DFT results

Within transition-state theory on optB88-vdW//r2SCAN+rVV10, the reaction HfCl4 → HfCl3* + Cl* at a full inhibitor layer of benzotriazole (bound by benzotriazole + OH* → C6H4N3* + H2O; 4.2 per nm²), less one molecule per cell, on a-HfO2 with a surface OH coverage of 6.7 per nm² (1.19 nm² surface unit cell, gas-phase pressure of 10 Pa) (remark: not checked against measurements; from a constrained structure, not a true saddle; one patch of a glass that a learned potential made; the top may be a constrained point on the way into the layer; with estimated vibrations) is found to have an Arrhenius activation energy of the reaction from the adsorbed state at 250 °C of 0.86 eV, a log10 of the rate constant from the adsorbed state in s⁻¹ at 250 °C of 6.1 and a log10 of the forward rate per site in s⁻¹ at 250 °C, ignoring the reverse reaction of 2.3.